CHF₃(ads) on bare β-phase Ga₂O₃(010), molecular adsorbate, areal density 0.73 nm⁻² by r2SCAN+rVV10 (remark: the surface is metastable, as it has a lower form) -> length of the shortest adsorbate-to-surface F-Ga bond 2.28 Å, largest change in C-F bond length on adsorption 0.032 Å, largest change in C-H bond length on adsorption -0.003 Å
aqueous [ZrCl3(OH)(H2O)2], distorted octahedral, singlet by ωB97M-V/SMD//B3LYP-D4 with no outer waters -> orbital energy of the HOMO -10.482 eV, lowest unoccupied MO energy (orbital may be spatially diffuse) 0.270 eV, continuum solvation energy -119.8 kJ mol⁻¹, electric dipole moment 11.14 D
Cu (Fm-3m), substitutional Cl-P pair (both on Cu sites), 4.59 Å pair in a 108-site cell, parent sites 4.37 Å apart, 2 host atoms common to both first shells by RPBE on rescaled r2SCAN geometries (remark: the same calculation in r2SCAN missed its lab check on indium's pairs in Cu and Ag) -> pair binding energy (positive when binding is favorable) -0.051 eV
splitting of Si(CH₃)(OH)₂–OSiH₃ (a cluster mimicking low-k organosilica) at the Si–O bond by HCl under aqueous conditions, direct mechanism without adduct formation, not the lowest-energy route found, 3 extra explicit waters, 1 mol L⁻¹ pre-associated etchant by ωB97M-V/SMD//B3LYP-D4 (remark: this method missed its lab check) -> activation free energy at 25 °C (largest rise from the reactants or any earlier minimum) 92.0 kJ mol⁻¹
wet-etch step in which aqueous HF₂⁻ breaks the Si-N bond of the SiCN cluster model Si(CH₃)(NH₂)₂-NHSiH₃, 3 additional explicit water molecules, 1 M etchant, associative mechanism by LC-ωPBE-D3(BJ)/SMD//B3LYP-D4 (remark: this method missed its lab check) -> Gibbs free energy of the product complex relative to the separated reactants at 25 °C 1.1 kJ mol⁻¹
Rh_4 on O-terminated TiN(111), O filling every site of the next N layer, lowest-energy 3D or upright configuration by r2SCAN+rVV10 (remark: an idealized termination) -> shortest Rh-Rh distance in the cluster 2.40 Å, closest contact with a surface O atom 2.08 Å, Bader charge transfer from the cluster to the support (positive when the cluster loses electrons) 0.89 e, ms of the cluster (Hirshfeld, net) 1.1 μB, adhesion energy relative to the free cluster frozen in its supported geometry (positive = bound) 3.41 eV
the gas-phase abstraction Ir(EtCp)(chd) + CH3 → Ir(cyclo[C(CH2CH2)CHCHCHCH])(chd) + CH4, chd: 1,3-cyclohexadiene by ωB97X-D3(BJ) -> entropy of reaction at 298 K and 1 bar -1.3 J/(mol K), change in zero-point energy on reaction 0.2 kJ mol⁻¹
In-Ga-Zn oxide (amorphous, 10:1:1 metal atomic ratio), In atom (with a share of the trapped electrons; neighbours O at 2.08, 2.11 and 2.17 Å; nearest metal In at 2.69 Å; 2.64 Å from the defect) at an O vacancy holding one H (charge -1; as H on metal; the missing O was bonded to 3 In; nearest metals In at 2.1 Å, In at 2.2 Å, In at 2.3 Å, In at 2.6 Å and In at 3.6 Å) by HSE06 on r2SCAN geometries (remark: such values missed their lab check, which had only other elements; a learned potential made the glass; it may ionize in a larger cell; metals trap two of the electrons, and in HSE06 such forms are almost never as stable as charge +1) -> QCC C_Q for In-115 102 MHz, asymmetry parameter of the nuclear quadrupole interaction 0.46
5-atom Pd cluster on the Ru(0001) surface, minimum-energy configuration found, non-reacted with the surface by RPBE (remark: the same calculation in r2SCAN+rVV10 missed its lab check) -> energy per atom to break the cluster up completely into isolated adatoms on the surface 0.19 eV, binding energy per atom relative to free atoms (positive = bound) 3.26 eV, fragmentation energy, N → 3 + 2 atoms, both fragments adsorbed 0.42 eV
a-SiO₂ with an OH site density of 4.1 sites/nm², 3-hexyne adsorbed, slab cell with a surface area of 1.45 nm² by r2SCAN+rVV10 (remark: not checked against measurements; one patch of a glass that a learned potential made; the slab has a lower form) -> molecular adsorption energy (negative if bound) -0.88 eV
In-Ga-Zn oxide (amorphous, 3:1:1 metal atomic ratio), O atom (neighbours Zn at 1.91 Å (which has 4 O), In at 2.10 Å (6 O), In at 2.14 Å (5 O); 2.8 Å from the defect) at interstitial H (charge -1; as H on metal; nearest metals Zn at 1.7 Å, In at 1.9 Å, Zn at 2.3 Å, In at 2.7 Å and In at 3.3 Å) by LAK on r2SCAN geometries (remark: such values missed their lab check; a learned potential made the glass; usually not the lowest form at this charge; includes a lasting rearrangement of the glass) -> ¹⁷O quadrupole coupling constant (C_Q) 4.69 MHz, asymmetry parameter of the nuclear quadrupole interaction 0.76
loss of F⁻ from gaseous WH₂F₃⁻ to give WH₂F₂ by ωB97M-V//ωB97X-D3(BJ) (remark: not checked against measurements; a ground state's spin is unsure; spin-contaminated) -> E_diss at 0 K 3.59 eV
splitting of a free AlHBr₂ molecule into neutral AlHBr and Br fragments by ωB97M-V//ωB97X-D3(BJ) (remark: not checked against measurements) -> bond dissociation energy D_0 4.30 eV
Sc substituting for one Ru atom at a depth of 4.3 Å in Al-terminated RuAl(100) by r2SCAN+rVV10 on rescaled rev-vdW-DF2 geometries (remark: the same calculation in rev-vdW-DF2 missed its lab check on pure metals) -> substitutional formation energy E_form (Sc supplied by solid scandium, Ru removed to solid ruthenium) 0.30 eV
single gas-phase pair of neutral O and Rb atoms, unrestricted formalism, lowest electronic state obtained by scalar-relativistic r2SCAN -> net number of unpaired spins at a separation of 0.45 Å 1, net number of unpaired spins at a separation of 0.5 Å 1, net number of unpaired spins at a separation of 0.6 Å 1, net number of unpaired spins at a separation of 0.7 Å 1, net number of unpaired spins at a separation of 0.8 Å 1, net number of unpaired spins at a separation of 0.9 Å 1
wurtzite AlN (P63mc), O on N's site next to a vacancy of Al, charge +1, spin 3/2, about Cs symmetry, nucleus: Al with 4 N at 1.87 to 1.89 Å, 1.89 Å from the atom with the most spin by HSE (remark: a state with opposed spins is lower; the ground state is unsure; the isotropic part lacks core polarization) -> smallest-magnitude principal value of the ²⁷Al hyperfine tensor -8.96 MHz, ²⁷Al principal hyperfine constant Aii (middle in magnitude) -9.98 MHz, aluminum-27 A-tensor principal value with the largest magnitude -10.1 MHz